Task: estimate the HSE06 result for K2Sb4O11 (Pmma, orthorhombic).
Answer: computed minimum direct band gap 3.70 eV

Task: estimate the r2SCAN result for GaRe3N6 (P6_322, hexagonal) (remark: with spin-orbit coupling).
Answer: energy relative to competing phases 35 meV atom⁻¹

Task: estimate the r2SCAN result for Nb6PdAu(2 1 0) (Pm-3, cubic).
Answer: surface energy γ 2.40 J m-2

Task: estimate the r2SCAN result for MnFeCo2 (P4/mmm, tetragonal).
Answer: average vacancy-set energy 2.30 eV

Task: estimate the r2SCAN+U result for Ca3V5O12 (R-3c).
Answer: compression modulus 134 GPa

Task: estimate the HSE06+D3 result for Li2HfBr6 (P-31m, trigonal).
Answer: computed minimum direct band gap 4.14 eV, bandgap calculated with spin–orbit coupling (SOC) 3.72 eV, density ρ 5.03 g/cm³ and energy relative to competing phases 54 meV atom⁻¹

Q: What does r2SCAN give for Ru9Rh6PdAu8 (P31m)?
A: The average volume per atom is 15.0 Å³/atom.

Task: estimate the r2SCAN result for Sr4PdO5 (I4/m, tetragonal).
Answer: computed E_gap 1.04 eV

Task: estimate the r2SCAN result for α2-Au3Zn(2 0 1).
Answer: surface energy γ 0.93 J m-2

Q: What does the study of adsorption in BEEF-vdW (on RPBE's structures) give for CaAg6O8(1 1 1) (Fm-3m, cubic) (slab: large)?
A: The BEEF-vdW uncertainty in the adsorption energy of OH is 0.18 eV, the BEEF-vdW uncertainty in the adsorption energy of OOH is 0.33 eV and the σ_BEEF-vdW(ΔE_ads(OH) − ΔE_ads(OOH)) is 0.17 eV.

Task: estimate the r2SCAN+rVV10 result for La2IrSi3 (P6/mmm, hexagonal).
Answer: density ρ 7.12 g/cm³, energy relative to competing phases -42 meV atom⁻¹, cohesive energy 6.08 eV/atom and total density of states (TDOS) at EF 0.32 per eV per atom

Task: estimate the G₀W₀@r2SCAN (with r2SCAN's spin-orbit coupling added) result for Tl2ZnSnS4 (I-42m).
Answer: computed minimum direct band gap (G0W0+SOC) 1.56 eV and computed G₀W₀+SOC gap difference Eg(direct) − Eg(fundamental) 0.00 eV